Computed values

According to DFT-HSE06, the Fe interstitial in beta-trisilicon tetranitride (in the lowest form on its migration path) (remark: the supercell may bias an open shell's anisotropy; not checked against measurements) has a lowest principal elastic dipole moment at charge 0 (positive sign: defect expands the lattice) of -0.3 eV, an intermediate eigenvalue of the elastic dipole tensor in charge state 0 (positive for lattice expansion) of -0.3 eV and a largest principal value of the elastic dipole tensor in charge state 0 (positive for lattice expansion) of 7.5 eV.